Calculated properties

ωB97M-V//ωB97X-D3(BJ) run on gas-phase dissociative ionization e⁻ + GaMe3(py) → GaMe2(py)⁺ + CH3 + 2 e⁻, py: pyridine (remark: not checked against measurements) finished: 0 K thermochemical threshold energy = 7.81 eV
CCSD(T)//ωB97X-D3(BJ) run on gas-phase dissociative electron attachment e⁻ + Ti(allyl)Cl3 → Ti(allyl)Cl2 + Cl⁻ (remark: not checked against measurements; some of this molecule's thresholds have a large triples correction) finished: 0 K thermochemical threshold energy = 0.09 eV